First-principles data

Calculations on Al self-diffusion in bulk fcc Al with r2SCAN (remark: this method missed its lab check) yield a diffusion activation energy Q, including any defect formation of 1.52 eV.

With r²SCAN+rVV10, we obtain for the reaction Mo(C6H6)2 → C12H11Mo* + H* (by C-H scission) at a full inhibitor layer of bis(dimethylamino)dimethylsilane (bound by SiMe2(NMe2)2 → SiC6H17N2* + ½ H2; 2.0 per nm²) on clean molybdenum (110) surface (1.54 nm² supercell) (remark: an unconfirmed saddle; the inhibitors move aside, over an unknown barrier) a r‡(C–H) for the reacting atoms of 1.44 Å, a r‡(H–Mo) for the reacting atoms of 1.84 Å and a r‡(C–Mo) for the reacting atoms of 2.27 Å.

With scalar-relativistic PBE0, we obtain for a pair of neutral Be and Hg atoms in vacuum (pair energy minus the sum of the isolated-atom energies, lowest state found) (remark: not checked against measurements) an interaction energy at a separation of 0.15 Å of 9239.8 eV, an interaction energy at a separation of 0.2 Å of 5122.1 eV, an interaction energy at a separation of 0.25 Å of 3161.3 eV, an interaction energy at a separation of 0.3 Å of 2088.0 eV, an interaction energy at a separation of 0.35 Å of 1428.4 eV and an interaction energy at a separation of 0.4 Å of 1002.5 eV.

With HSE06-D3//r²SCAN+rVV10, we obtain for SiH3Cl adsorbed on hydroxylated monoclinic HfO2(-111), with 2.3 terminal OH and 2.3 bridging OH per nm² (coverage 0.76 per nm², intact) (remark: not checked against measurements; partly dissociated, with a bond stretched by over 18%; at best metastable, as a reacted form is lower in r2SCAN+rVV10) an adsorption energy (negative if bound) of -1.62 eV.

Calculations on wurtzite Al0.67Sc0.33N with La on 2.08% of the cation sites (stress-free, one quasi-random Al31Sc16LaN48 cell) with r²SCAN+rVV10 yield a mean in-plane Born effective charge of N (plane normal to c) of -2.79 e and a mean transverse (Born) effective charge Z*T of N for displacement and polarization along c of -2.95 e.

Calculations on an oxygen monovacancy next to a nitrogen substitutional on oxygen in ZnGaInO4 [P2/m] (ordered-cation model, O site with local environment Ga×2, Zn×2, mean 1.99 Å, and O site with local environment Ga×2, Zn×2, mean 2.03 Å, N↑ − N↓ equivalent to 1 μB at q = 0 and 0 μB at q = -1) with r2SCAN (remark: one charge is never the lowest (negative U); one charge would lose its carrier to a band) yield a total mass-weighted distortion ΔQ (0/-1) of 4.23 amu^½ Å and a ΔR_max between charge states 0 and -1 of 0.32 Å.

With optB88-vdW//rev-vdW-DF2, we obtain for the reaction Al(N(CH3)2)3* → Al(N(CH3)2)2* + N(CH3)2* on Al-terminated RuAl(100) (remark: this method puts whole depositions too far uphill) a ΔrE for separately adsorbed species of 0.36 eV.

Calculations on gaseous Nb(NtBu)Br (name: bromo(tert-butylimido)niobium) with B2GP-PLYP-D3(BJ)//ωB97X-D3(BJ) (remark: not checked against measurements) yield a vertical IE of 6.86 eV, an adiabatic IP of 6.63 eV, an E(neutral) − E(anion) with both at the neutral equilibrium geometry of 0.97 eV, an adiabatic EA of 1.37 eV and a first VDE of the corresponding monoanion of 1.70 eV.